Calculated properties

1. GaAs–AlxGa1−xAs (x = 0.4375) heterointerface, pseudomorphic on GaAs(001): HSE06 with spin–orbit coupling ΔEc (Al0.4375Ga0.5625As relative to GaAs) 0.358 eV, ΔEv (GaAs relative to Al0.4375Ga0.5625As) 0.254 eV, calculated band gap Eg of GaAs 1.304 eV, calculated band gap Eg of Al0.4375Ga0.5625As 1.916 eV